Relaxed structures from a DFT study of the O vacancy at the threading screw (c-type) dislocation in ZnO (P63mc)

They can include metastable forms and reference structures, such as a clean host or a free molecule. Learned potentials proposed many of the starting structures, and made any amorphous part.

The defect in the dipole's cell (O335Zn336), relaxed in r2SCAN:
671
Lattice="17.7143 -19.567 2.6031 20.9673 19.567 -2.603 0 0 10.4225" pbc="T T T"
O 27.646 12.138 -1.49
O 18.033 12.109 -1.371
O 21.226 12.129 -1.251
O 24.438 12.144 -1.293
O 16.415 14.882 -1.326
O 19.601 14.957 -1.127
O 22.826 14.959 -1.088
Zn 14.751 10.23 -1.047
Zn 27.694 10.258 -0.916
Zn 16.393 7.473 -0.848
Zn 26.063 7.467 -0.783
Zn 17.998 10.235 -0.776
Zn 16.363 12.983 -0.817
O 21.192 17.762 -0.811
Zn 19.608 7.436 -0.665
Zn 21.222 10.246 -0.668
Zn 24.452 10.262 -0.715
Zn 26.083 13.053 -0.702
Zn 17.991 4.647 -0.581
Zn 22.844 7.447 -0.643
Zn 19.599 13.048 -0.622
Zn 22.835 13.052 -0.584
Zn 24.47 4.647 -0.545
Zn 21.228 4.652 -0.484
Zn 17.947 15.819 -0.488
Zn 21.205 15.834 -0.379
Zn 19.624 1.874 -0.241
Zn 22.852 1.872 -0.23
O 5.125 4.657 -0.106
Zn 1.87 0.9 0.105
Zn 5.108 0.893 0.101
O 8.301 4.777 0.091
Zn 14.604 -0.891 0.18
Zn 8.308 0.849 0.194
Zn 37.31 0.889 0.151
O 32.364 1.872 0.243
O 9.766 2.127 0.177
O 34.067 4.675 0.218
Zn 27.579 -0.875 0.259
Zn 34.087 0.806 0.33
O 9.994 7.465 0.425
Zn 16.354 -3.665 0.513
Zn 26.058 -3.677 0.548
Zn 6.725 3.667 0.505
O 11.647 4.645 0.608
O 11.599 10.275 0.578
O 30.936 -4.678 0.747
O 30.836 4.693 0.697
Zn 11.537 1.542 0.757
O 13.214 7.468 0.794
Zn 13.136 -3.586 0.855
Zn 30.741 -1.406 0.896
Zn 9.826 3.923 0.931
Zn 8.282 6.582 0.861
O 29.242 7.474 0.91
O 14.806 10.284 0.934
Zn 27.612 -6.565 0.958
Zn 32.533 3.743 0.967
O 8.277 -4.603 1.09
Zn 29.144 -3.903 1.051
O 13.446 1.99 1.082
O 14.837 4.693 1.14
O 16.426 7.47 1.131
O 27.626 10.259 1.064
Zn 11.57 -6.489 1.24
O 9.955 -1.707 1.201
O 29.271 1.891 1.15
O 27.604 4.676 1.182
Zn 11.539 6.525 1.224
O 26.009 7.466 1.194
O 18.015 10.284 1.201
O 16.389 13.12 1.158
O 32.599 -1.984 1.3
Zn 30.923 6.552 1.346
O 19.612 7.436 1.313
O 22.823 7.442 1.338
O 21.214 10.271 1.311
O 24.414 10.286 1.264
O 26.028 13.1 1.28
Zn 9.953 -9.308 1.378
Zn 30.851 -6.551 1.356
O 5.09 -4.606 1.408
Zn 31.019 1.133 1.418
O 17.999 4.606 1.4
O 24.443 4.612 1.44
Zn 13.136 9.339 1.397
O 19.605 13.105 1.355
O 22.811 13.097 1.394
Zn 9.973 -3.684 1.508
O 21.221 4.611 1.498
Zn 29.302 9.344 1.536
O 17.966 15.922 1.487
Zn 8.348 -6.5 1.612
O 6.701 -1.805 1.582
O 26.118 1.797 1.648
Zn 29.306 3.809 1.567
Zn 14.724 12.145 1.577
O 21.19 15.901 1.598
O 3.478 -1.804 1.75
O 16.363 1.764 1.66
O 19.606 1.798 1.742
Zn 13.15 3.824 1.657
Zn 14.754 6.584 1.66
Zn 27.679 6.574 1.705
Zn 16.361 9.348 1.717
Zn 27.659 12.099 1.749
Zn 32.423 -3.851 1.793
O 35.633 -1.794 1.774
O 22.858 1.798 1.752
Zn 26.05 9.337 1.802
Zn 17.972 6.514 1.906
Zn 24.45 6.519 1.949
Zn 19.59 9.32 1.899
Zn 22.827 9.324 1.931
Zn 17.961 12.143 1.857
Zn 24.439 12.137 1.939
Zn 16.281 14.966 1.865
Zn 6.752 -3.736 2.006
Zn 16.339 3.718 1.994
Zn 26.089 3.728 2.047
Zn 21.213 6.518 2.008
Zn 21.199 12.126 1.979
O 17.939 -1 2.078
O 21.218 -0.99 2.066
O 24.485 -0.998 2.095
O 1.869 0.978 2.089
O 5.128 0.986 2.09
O 37.298 0.972 2.135
Zn 19.552 14.93 2.109
Zn 22.81 14.921 2.141
Zn 3.494 -3.73 2.181
O 14.572 -1.053 2.215
O 27.697 -0.966 2.236
O 8.353 1.016 2.196
Zn 19.589 3.726 2.174
Zn 22.84 3.723 2.187
Zn 8.255 -0.922 2.278
Zn 11.057 -0.637 2.264
O 34.038 0.923 2.315
Zn 14.642 0.954 2.281
Zn 27.804 0.97 2.252
O 19.584 -14.916 2.443
O 19.59 -3.76 2.358
O 22.851 -3.758 2.38
Zn 5.11 -0.955 2.446
Zn 17.973 0.94 2.448
Zn 24.499 0.942 2.44
Zn 21.15 17.703 2.403
O 16.323 -14.92 2.544
O 21.217 -6.532 2.55
O 16.334 -3.757 2.492
O 26.113 -3.733 2.539
Zn 33.881 -1.087 2.484
Zn 1.86 -0.953 2.502
Zn 37.268 -0.971 2.517
Zn 21.228 0.94 2.476
O 6.75 3.759 2.496
O 17.966 -12.134 2.631
O 21.213 -12.119 2.602
O 19.594 -9.329 2.635
O 17.975 -6.534 2.603
O 30.712 -0.338 2.562
O 24.431 -12.067 2.725
O 22.83 -9.304 2.671
O 24.474 -6.525 2.653
O 11.546 1.123 2.704
O 14.729 -12.109 2.814
O 16.359 -9.339 2.75
O 14.735 -6.57 2.81
O 13.085 -3.796 2.844
Zn 16.304 -1.81 2.845
Zn 19.582 -1.835 2.789
Zn 22.844 -1.832 2.808
Zn 3.497 1.828 2.813
O 8.35 6.571 2.837
O 26.089 -9.303 2.868
O 27.712 -6.482 2.937
Zn 26.087 -1.799 2.946
Zn 6.716 1.827 2.917
O 9.95 3.851 2.882
Zn 17.977 -15.887 3.023
Zn 21.208 -15.886 2.998
O 13.114 -9.31 3.014
O 29.342 -3.637 2.989
Zn 35.724 1.777 2.964
O 32.428 3.715 2.959
O 9.996 9.324 3.024
O 11.492 -12.097 3.13
Zn 17.985 -4.625 3.112
Zn 21.216 -4.627 3.054
Zn 24.457 -4.616 3.139
Zn 5.101 4.638 3.114
Zn 14.756 -15.908 3.198
Zn 19.601 -13.084 3.184
Zn 22.818 -13.077 3.232
Zn 19.606 -7.445 3.222
O 11.496 -6.499 3.221
Zn 29.329 -1.643 3.203
Zn 9.818 1.921 3.226
O 11.601 6.495 3.206
Zn 16.376 -13.086 3.288
Zn 18 -10.276 3.298
Zn 21.214 -10.26 3.263
Zn 16.402 -7.46 3.345
Zn 22.826 -7.422 3.252
O 30.922 -6.457 3.34
Zn 14.783 -4.67 3.311
O 30.853 6.499 3.33
Zn 24.419 -10.216 3.387
O 9.889 -9.298 3.358
Zn 26.046 -7.418 3.444
Zn 13.199 -1.932 3.404
Zn 32.737 1.857 3.37
Zn 34.146 4.644 3.427
Zn 8.254 4.686 3.395
O 13.206 9.292 3.376
Zn 13.167 -13.046 3.543
Zn 14.779 -10.251 3.485
Zn 27.657 -4.573 3.454
O 9.764 -3.831 3.478
O 29.25 9.322 3.516
Zn 27.646 -10.234 3.65
Zn 13.174 -7.439 3.642
O 8.248 -6.539 3.593
O 13.146 3.585 3.626
O 29.194 3.777 3.575
O 14.79 6.455 3.634
Zn 9.928 7.453 3.641
O 14.818 12.107 3.553
O 27.621 6.559 3.686
O 16.41 9.282 3.693
O 27.629 12.118 3.728
Zn 11.562 -10.238 3.792
Zn 29.247 -7.418 3.771
Zn 11.546 -4.611 3.813
O 32.459 -3.536 3.772
O 26.022 9.331 3.78
Zn 11.543 10.266 3.81
O 18.025 12.108 3.833
O 16.434 14.939 3.84
Zn 11.478 4.639 3.861
Zn 30.94 4.639 3.933
O 18.005 6.458 3.884
O 24.434 6.466 3.931
O 19.622 9.285 3.877
O 22.829 9.299 3.91
O 24.434 12.149 3.918
Zn 9.952 -7.438 4.009
Zn 30.794 -4.601 3.967
O 6.669 -3.643 3.996
O 11.347 -1.383 3.969
O 16.379 3.64 3.972
O 26.061 3.628 4.042
O 21.223 6.471 3.986
Zn 13.124 7.438 4.041
O 21.225 12.124 3.959
Zn 29.316 7.463 4.135
O 19.61 14.948 4.091
O 22.833 14.96 4.122
O 3.448 -3.667 4.16
O 19.603 3.667 4.152
O 22.829 3.66 4.166
Zn 14.75 10.239 4.165
O 8.167 -0.791 4.259
O 14.627 0.835 4.282
O 27.62 0.763 4.291
Zn 12.793 1.724 4.338
Zn 14.696 4.606 4.332
Zn 27.685 10.24 4.305
Zn 8.268 -4.752 4.372
Zn 9.551 -2.136 4.351
O 5.038 -0.875 4.426
O 24.423 0.846 4.425
O 17.951 0.882 4.425
Zn 27.623 4.773 4.413
Zn 16.353 7.427 4.358
Zn 26.04 7.486 4.435
Zn 17.98 10.23 4.423
Zn 16.367 13.034 4.355
O 21.21 17.764 4.386
O 1.813 -0.888 4.481
O 33.828 -0.897 4.468
O 37.219 -0.887 4.497
O 21.204 0.88 4.455
Zn 28.814 2.191 4.471
Zn 19.59 7.43 4.54
Zn 21.212 10.24 4.541
Zn 24.44 10.27 4.497
Zn 26.078 13.062 4.51
Zn 5.089 -4.643 4.634
Zn 17.948 4.631 4.632
Zn 22.833 7.442 4.567
Zn 19.594 13.037 4.585
Zn 22.83 13.053 4.626
Zn 21.211 4.644 4.725
Zn 24.458 4.637 4.666
Zn 17.966 15.824 4.721
O 16.366 -1.88 4.834
O 19.62 -1.881 4.771
O 22.901 -1.884 4.792
Zn 32.039 -1.839 4.775
Zn 16.257 1.849 4.79
O 3.494 1.872 4.795
Zn 21.214 15.837 4.823
Zn 6.661 -1.866 4.904
O 26.255 -1.859 4.938
Zn 35.541 -1.857 4.913
Zn 26.032 1.819 4.891
O 6.8 1.863 4.902
O 17.958 -15.82 5.005
O 21.214 -15.815 4.979
O 21.244 -4.652 5.035
Zn 3.443 -1.871 4.984
O 35.568 1.839 4.951
Zn 19.571 1.864 4.959
Zn 22.825 1.857 4.974
O 17.98 -4.654 5.093
O 24.533 -4.638 5.125
O 5.142 4.643 5.097
O 14.7 -15.851 5.182
O 19.598 -13.038 5.164
O 22.841 -13.022 5.213
O 21.227 -10.234 5.243
O 19.608 -7.446 5.202
O 22.866 -7.425 5.233
O 29.814 -1.778 5.163
O 10.128 1.882 5.156
O 16.342 -13.048 5.27
O 17.987 -10.263 5.278
O 16.386 -7.491 5.323
O 14.798 -4.77 5.292
Zn 18 -0.897 5.298
Zn 21.253 -0.914 5.291
Zn 24.538 -0.923 5.325
Zn 1.86 0.903 5.318
Zn 5.132 0.896 5.318
O 32.317 1.915 5.27
Zn 17.97 -17.745 5.442
O 24.47 -10.208 5.364
O 26.129 -7.418 5.423
O 27.84 -4.589 5.431
O 13.331 -2.12 5.379
Zn 27.962 -0.943 5.412
Zn 14.795 -0.85 5.397
Zn 8.477 0.888 5.401
Zn 37.271 0.884 5.376
O 8.401 4.651 5.365
O 34.052 4.674 5.408
O 13.106 -13.039 5.525
O 14.73 -10.246 5.466
Zn 33.999 0.793 5.531
O 13.104 -7.452 5.626
Zn 19.618 -3.684 5.59
Zn 22.866 -3.692 5.604
O 10.003 7.442 5.621
Zn 19.594 -14.941 5.674
O 29.35 -7.447 5.748
Zn 16.379 -3.667 5.705
Zn 6.737 3.663 5.735
Zn 16.366 -14.952 5.771
Zn 21.207 -12.115 5.833
O 11.498 -10.253 5.774
Zn 18.003 -6.485 5.83
Zn 21.224 -6.481 5.782
O 11.449 -4.634 5.811
Zn 26.12 -3.667 5.77
O 11.632 4.638 5.834
O 11.598 10.241 5.789
Zn 17.992 -12.141 5.864
Zn 19.606 -9.303 5.867
Zn 22.82 -9.279 5.907
Zn 24.462 -6.469 5.887
O 30.797 4.635 5.924
Zn 14.781 -12.124 6.044
Zn 24.405 -12.082 5.968
Zn 16.403 -9.339 5.987
O 9.881 -7.45 5.992
O 31.013 -4.639 5.95
Zn 11.556 -1.537 5.961
O 13.201 7.435 6.017
Zn 26.054 -9.278 6.093
Zn 14.82 -6.574 6.062
Zn 27.696 -6.442 6.14
Zn 13.272 -3.916 6.131
Zn 29.382 -3.523 6.142
Zn 9.953 3.586 6.074
Zn 8.33 6.494 6.054
O 29.236 7.476 6.116
O 14.808 10.242 6.143
Zn 13.17 -9.319 6.245
Zn 32.55 3.764 6.217
O 8.256 -4.682 6.347
O 9.646 -1.983 6.293
Zn 30.779 1.519 6.271
O 14.812 4.606 6.305
O 16.41 7.43 6.334
O 27.645 10.294 6.284
O 16.449 13.003 6.334
Zn 11.566 -12.121 6.367
Zn 11.559 -6.512 6.424
O 13.138 1.71 6.41
O 28.959 1.998 6.381
O 27.572 4.716 6.389
O 26.007 7.49 6.411
O 18.029 10.228 6.401
Zn 11.521 6.491 6.46
Zn 30.91 6.533 6.541
O 19.619 7.421 6.52
O 22.827 7.441 6.547
O 21.226 10.261 6.521
O 24.424 10.294 6.475
O 26.051 13.113 6.49
Zn 9.959 -9.318 6.589
Zn 30.861 -6.492 6.587
O 5.09 -4.596 6.614
O 17.996 4.607 6.615
O 24.438 4.612 6.645
Zn 13.137 9.309 6.606
O 19.628 13.078 6.566
O 22.831 13.095 6.604
O 32.504 -1.746 6.741
Zn 13.117 3.687 6.721
O 21.223 4.609 6.705
Zn 29.31 9.348 6.748
O 18.023 15.898 6.709
O 16.388 1.805 6.788
Zn 14.741 6.503 6.833
Zn 14.749 12.105 6.768
O 21.234 15.894 6.802
Zn 8.338 -6.572 6.861
Zn 9.945 -3.816 6.864
Zn 32.471 -3.752 6.948
O 6.729 -1.76 6.877
O 35.708 -1.803 6.906
O 19.605 1.802 6.942
O 26.056 1.766 6.873
Zn 29.246 3.896 6.93
Zn 27.669 6.606 6.946
Zn 16.364 9.308 6.917
O 3.486 -1.797 6.967
O 22.842 1.796 6.957
Zn 26.067 9.364 7.017
Zn 17.973 6.514 7.114
Zn 19.611 9.297 7.111
Zn 22.843 9.321 7.141
Zn 18.013 12.068 7.072
Zn 16.444 14.78 7.123
Zn 6.752 -3.713 7.206
Zn 16.337 3.735 7.215
Zn 26.078 3.713 7.249
Zn 21.221 6.512 7.218
Zn 24.455 6.519 7.159
Zn 21.229 12.113 7.191
Zn 24.466 12.145 7.15
O 17.976 -0.991 7.286
O 21.246 -0.992 7.274
O 24.531 -1.009 7.309
O 1.868 0.985 7.301
O 5.15 0.999 7.302
Zn 19.618 14.898 7.315
O 17.917 -17.7 7.425
Zn 3.498 -3.725 7.396
O 27.924 -1.103 7.425
O 14.749 -1.017 7.398
O 37.268 0.985 7.359
O 8.516 1.053 7.436
Zn 19.592 3.727 7.378
Zn 22.839 3.721 7.397
Zn 22.854 14.917 7.353
Zn 8.453 -0.953 7.499
Zn 12.029 0.645 7.47
Zn 14.833 0.921 7.483
Zn 27.673 0.869 7.524
O 33.968 1.037 7.511
O 19.608 -3.76 7.571
O 22.867 -3.77 7.584
Zn 17.977 0.95 7.644
Zn 21.249 17.684 7.63
O 19.583 -14.924 7.655
O 16.353 -3.76 7.695
O 26.127 -3.78 7.746
Zn 37.314 -0.96 7.727
Zn 1.87 -0.947 7.713
Zn 5.12 -0.941 7.67
Zn 34.172 -0.935 7.66
Zn 31.351 -0.603 7.674
Zn 21.216 0.938 7.686
Zn 24.448 0.928 7.686
O 6.759 3.755 7.714
O 16.31 -14.931 7.753
O 17.964 -12.142 7.844
O 21.219 -12.132 7.813
O 19.596 -9.338 7.846
O 17.98 -6.542 7.811
O 21.223 -6.541 7.761
O 24.463 -12.122 7.944
O 22.839 -9.327 7.884
O 24.472 -6.54 7.864
O 11.554 -1.121 7.905
O 14.726 -12.114 8.023
O 16.36 -9.345 7.965
O 14.752 -6.566 8.038
Zn 19.613 -1.835 8.003
Zn 22.871 -1.845 8.008
Zn 3.508 1.833 8.016
O 8.359 6.568 8.03
O 26.084 -9.336 8.07
O 27.711 -6.562 8.114
O 13.149 -3.849 8.083
O 29.378 -3.787 8.13
Zn 16.388 -1.828 8.117
Zn 26.152 -1.838 8.081
Zn 6.786 1.809 8.067
O 10.006 3.796 8.063
Zn 17.971 -15.89 8.233
Zn 21.215 -15.887 8.207
O 13.111 -9.313 8.224
O 30.815 1.166 8.18
Zn 35.682 1.823 8.175
O 32.473 3.778 8.193
O 9.98 9.306 8.235
O 11.484 -12.107 8.347
Zn 18.005 -4.635 8.313
Zn 21.232 -4.634 8.265
Zn 5.11 4.624 8.336
Zn 14.739 -15.921 8.396
Zn 19.602 -13.091 8.397
Zn 22.825 -13.092 8.446
Zn 19.612 -7.453 8.432
O 11.496 -6.488 8.407
Zn 24.463 -4.631 8.364
Zn 13.281 -1.918 8.424
O 11.596 6.501 8.441
Zn 16.371 -13.095 8.5
Zn 18.002 -10.284 8.513
Zn 21.215 -10.271 8.474
Zn 22.829 -7.442 8.463
Zn 8.309 4.67 8.532
O 30.848 6.514 8.52
Zn 24.427 -10.26 8.59
O 9.892 -9.282 8.57
Zn 16.416 -7.471 8.57
Zn 26.041 -7.452 8.641
O 30.925 -6.518 8.567
Zn 14.846 -4.679 8.597
Zn 27.675 -4.663 8.605
Zn 9.89 1.933 8.623
O 13.204 9.298 8.587
Zn 14.777 -10.256 8.698
Zn 29.249 -1.948 8.725
Zn 32.573 1.892 8.676
O 13.321 3.831 8.692
Zn 34.175 4.669 8.661
O 29.25 9.318 8.726
Zn 13.169 -13.05 8.76
Zn 13.172 -7.439 8.843
O 8.304 -6.449 8.837
O 9.951 -3.579 8.833
O 14.839 6.54 8.814
O 14.821 12.095 8.753
Zn 27.641 -10.262 8.856
O 32.637 -3.858 8.899
O 29.235 3.69 8.879
O 27.639 6.508 8.92
Zn 9.919 7.439 8.863
O 16.427 9.313 8.898
Zn 11.558 -10.242 9.007
Zn 29.244 -7.453 8.986
Zn 11.543 4.615 9.032
O 26.036 9.322 8.994
Zn 11.53 10.235 9.02
Zn 11.62 -4.631 9.065
Zn 30.945 4.659 9.139
O 18.021 6.471 9.097
O 24.439 6.474 9.139
O 19.632 9.289 9.091
O 22.835 9.303 9.121
Zn 9.972 -7.426 9.241
Zn 30.852 -4.648 9.181
O 6.714 -3.638 9.185
O 11.739 1.374 9.183
O 16.413 3.643 9.205
O 26.05 3.647 9.231
O 21.233 6.476 9.197
Zn 13.137 7.442 9.234
O 3.49 -3.669 9.375
O 31.068 -1.332 9.366
O 19.627 3.668 9.358
O 22.84 3.669 9.376
Zn 29.315 7.459 9.353
Zn 8.402 -4.598 9.539
O 8.473 -0.835 9.499
O 14.912 0.789 9.465
O 27.69 0.792 9.515
Zn 29.37 1.828 9.531
Zn 6.739 -7.416 9.558
Zn 10.316 -1.719 9.552
O 5.144 -0.885 9.648
O 34.217 -0.833 9.627
O 18.034 0.872 9.624
Zn 13.531 2.135 9.56
Zn 27.676 4.676 9.627
Zn 14.817 4.754 9.587
O 1.889 -0.892 9.693
O 37.347 -0.889 9.706
O 21.239 0.882 9.666
O 24.466 0.876 9.662
Zn 5.147 -4.628 9.847
Zn 32.81 -2.167 9.784
O 19.572 -1.882 9.985
O 22.826 -1.892 9.989
Zn 6.843 -1.848 10.007
O 3.49 1.879 9.998
O 16.279 -1.867 10.102
O 26.051 -1.907 10.06
O 6.736 1.88 10.057
Zn 16.418 1.866 10.109
Zn 26.117 1.865 10.081
O 17.961 -15.813 10.212
O 21.217 -15.81 10.187
O 21.21 -4.656 10.245
Zn 3.529 -1.871 10.189
Zn 35.76 -1.911 10.228
O 35.631 1.87 10.161
O 24.467 -4.662 10.343
O 17.943 -4.649 10.296
O 14.713 -15.814 10.377
O 19.591 -13.034 10.375
O 22.833 -13.038 10.425
O 19.584 -7.443 10.413
O 22.834 -7.44 10.441
O 12.951 -1.885 10.355
O 16.343 -13.035 10.479
O 17.97 -10.245 10.491
O 21.211 -10.24 10.453
O 16.343 -7.446 10.546
Zn 17.947 -0.898 10.516
Zn 21.202 -0.91 10.505
Zn 24.431 -0.908 10.531
Zn 17.961 -17.737 10.645
O 24.444 -10.238 10.567
O 26.061 -7.488 10.622
O 27.652 -4.771 10.586
O 14.686 -4.652 10.567
O 13.114 -13.016 10.737
O 14.726 -10.231 10.676
O 29.049 -2.14 10.667
O 13.088 -7.442 10.823
Zn 19.588 -3.685 10.8
Zn 22.825 -3.689 10.82
Zn 19.598 -14.939 10.885
Zn 16.376 -14.939 10.984
Zn 21.206 -12.121 11.044
O 11.495 -10.242 10.985
O 29.312 -7.476 10.97
Zn 17.986 -6.477 11.047
Zn 21.205 -6.484 10.993
O 11.456 -4.637 11.038
Zn 17.991 -12.126 11.074
Zn 19.597 -9.3 11.079
Zn 22.809 -9.292 11.114
Zn 24.431 -6.488 11.093
Zn 24.406 -12.111 11.168
Zn 16.388 -9.304 11.196
O 9.889 -7.435 11.217
Zn 14.787 -12.105 11.257
Zn 26.022 -9.33 11.308
Zn 14.763 -6.492 11.257
Zn 13.166 -9.301 11.456
Zn 11.562 -12.112 11.571
O 17.946 -17.689 12.627
